Computed values

r2SCAN gives Rb4Al5In (Imm2) (+2% biaxial strain in the (001) plane, other dimensions held) an average nearest-neighbor distance ⟨d_NN⟩ of 3.081 Å, a minimum first-shell coordination distance d_min of In of 2.729 Å and a distance from In to its farthest first-shell neighbor of 2.911 Å.

r2SCAN gives 21H-carborundum (+3% (0001) biaxial strain, out-of-plane dimension fixed) an average nearest-neighbor distance ⟨d_NN⟩ of 1.900 Å, a minimum first-shell coordination distance d_min of C of 1.898 Å and a distance from C to its farthest first-shell neighbor of 1.934 Å.

PBEsol predicts that FeCoPd4Ni10 (C2/m, #12) (+1% strain along [010], no Poisson relaxation) has an average nearest-neighbor distance ⟨d_NN⟩ of 2.465 Å, a minimum first-shell coordination distance d_min of Ni of 2.435 Å and a distance from Ni to its farthest first-shell neighbor of 2.634 Å.

HSE06 gives Mg4CdSnS6 (P2/m) (on the lattice of Mg4CdZnS6) an average nearest-neighbor distance ⟨d_NN⟩ of 2.573 Å and an average Sn-site bond length (6 nearest neighbors) of 2.760 Å.

r2SCAN gives Zr5CdPb3 (P63/mcm, #193) (+1% (0001) biaxial strain, out-of-plane dimension fixed) an average nearest-neighbor distance ⟨d_NN⟩ of 2.985 Å, a minimum first-shell coordination distance d_min of Cd of 2.930 Å and a distance from Cd to its farthest first-shell neighbor of 2.999 Å.

HSE06 gives CaSn2Te3 (P-3m1) (+2% biaxial strain in the (0001) plane, other dimensions held) an average nearest-neighbor distance ⟨d_NN⟩ of 3.234 Å, a minimum first-shell coordination distance d_min of Sn of 3.224 Å and a distance from Sn to its farthest first-shell neighbor of 3.248 Å.

r2SCAN+rVV10 gives C10H10Br2N2Pd (C2/m) (-3% biaxial strain in the (100) plane, other dimensions held) an average nearest-neighbor distance ⟨d_NN⟩ of 1.251 Å, a minimum first-shell coordination distance d_min of H of 1.081 Å and a distance from H to its farthest first-shell neighbor of 1.085 Å.

r2SCAN gives a free-standing 2D crystal of argentous fluoride (strained -2% along both in-plane axes) an average nearest-neighbor distance ⟨d_NN⟩ of 2.360 Å, a geometric thickness (center to center of the outermost atoms) of 3.111 Å, a minimum first-shell coordination distance d_min of Ag of 2.360 Å and a distance from Ag to its farthest first-shell neighbor of 2.360 Å.

r2SCAN predicts that AlB2-type HfB2 (P6/mmm) (+3% uniaxial strain along [1-100], other dimensions held) has an average nearest-neighbor distance ⟨d_NN⟩ of 2.053 Å, a minimum first-shell coordination distance d_min of B of 1.818 Å and a distance from B to its farthest first-shell neighbor of 1.872 Å.

r2SCAN gives YAu2GaAl (P4/nmm, #129) (+1.6% (001) biaxial strain, out-of-plane dimension fixed) an average nearest-neighbor distance ⟨d_NN⟩ of 2.691 Å, a minimum first-shell coordination distance d_min of Y of 3.283 Å and a distance from Y to its farthest first-shell neighbor of 3.485 Å.

r2SCAN predicts that IrPtNi3Al5 (P4mm, #99) (+2.4% (001) biaxial strain, out-of-plane dimension fixed) has an average nearest-neighbor distance ⟨d_NN⟩ of 2.566 Å, a minimum first-shell coordination distance d_min of Al of 2.531 Å and a distance from Al to its farthest first-shell neighbor of 3.316 Å.

r2SCAN predicts that Zr2TiCN2 (P3m1) (+1.2% shear strain between [0001] and [1-100]) has an average nearest-neighbor distance ⟨d_NN⟩ of 2.230 Å, a minimum first-shell coordination distance d_min of C of 2.182 Å and a distance from C to its farthest first-shell neighbor of 2.287 Å.

PBEsol predicts that L12 FePt3 (+1.6% (001) biaxial strain, out-of-plane dimension fixed) (remark: not the ground state) has an average nearest-neighbor distance ⟨d_NN⟩ of 2.749 Å, a minimum first-shell coordination distance d_min of Fe of 2.749 Å and a distance from Fe to its farthest first-shell neighbor of 2.770 Å.

r2SCAN gives Nb3Au (Pm-3n, #223) (-3.6% (001) biaxial strain, out-of-plane dimension fixed) an average nearest-neighbor distance ⟨d_NN⟩ of 2.598 Å, a minimum first-shell coordination distance d_min of Au of 2.816 Å and a distance from Au to its farthest first-shell neighbor of 2.888 Å.

HSE06 predicts that strontium metasilicate (Pm-3m, #221) (-1.5% (001) biaxial strain, out-of-plane dimension fixed) has an average nearest-neighbor distance ⟨d_NN⟩ of 1.953 Å, a minimum first-shell coordination distance d_min of Si of 1.799 Å and a distance from Si to its farthest first-shell neighbor of 1.826 Å.

PBEsol gives Zr5RuFe4 (P4/mmm, #123) (at the lattice parameters of Ti5RuFe4) an average nearest-neighbor distance ⟨d_NN⟩ of 2.541 Å and a mean first-shell distance at the Zr site of 2.646 Å.

PBEsol predicts that Sn5C3Ge2 (P3m1, #156) (under +3.38% shear between [1-100] and [11-20]) has an average nearest-neighbor distance ⟨d_NN⟩ of 2.278 Å, a minimum first-shell coordination distance d_min of Sn of 2.191 Å and a distance from Sn to its farthest first-shell neighbor of 2.306 Å.

r2SCAN gives Ni3Pd3Sn2 (P21/m, #11) (under +4.5% shear between [001] and [010]) an average nearest-neighbor distance ⟨d_NN⟩ of 2.578 Å, a minimum first-shell coordination distance d_min of Sn of 2.528 Å and a distance from Sn to its farthest first-shell neighbor of 3.228 Å.

r2SCAN gives Ti2Ir (Fd-3m, #227) (+2.4% (111) biaxial strain, out-of-plane dimension fixed) an average nearest-neighbor distance ⟨d_NN⟩ of 2.606 Å, a minimum first-shell coordination distance d_min of Ir of 2.584 Å and a distance from Ir to its farthest first-shell neighbor of 2.664 Å.

r2SCAN predicts that Cu5Zn4Ga (P4/mmm, #123) (at the lattice parameters of Cu5Zn4Sn) has an average nearest-neighbor distance ⟨d_NN⟩ of 2.597 Å and an average Ga-site bond length (14 nearest neighbors) of 2.793 Å.

HSE06 gives MgSnPSb (I212121, #24) (at the lattice parameters of MgSnPAs) an average nearest-neighbor distance ⟨d_NN⟩ of 2.523 Å and an average Sb-site bond length (4 nearest neighbors) of 2.697 Å.

r2SCAN predicts that strontium tin oxide (P4/mbm, #127) (at the lattice parameters of CaSnO3) has an average nearest-neighbor distance ⟨d_NN⟩ of 2.127 Å and an average Sr-site bond length (8 nearest neighbors) of 2.670 Å.

r2SCAN+rVV10 gives PtTaF6 (C2/m) (-3.6% biaxial strain in the (100) plane, other dimensions held) an average nearest-neighbor distance ⟨d_NN⟩ of 1.937 Å, a minimum first-shell coordination distance d_min of Pt of 2.122 Å and a distance from Pt to its farthest first-shell neighbor of 2.122 Å.

r2SCAN gives Ba4AsS3 (Pm-3m, #221) (+3.6% (111) biaxial strain, out-of-plane dimension fixed) an average nearest-neighbor distance ⟨d_NN⟩ of 3.321 Å, a minimum first-shell coordination distance d_min of Ba of 3.321 Å and a distance from Ba to its farthest first-shell neighbor of 3.321 Å.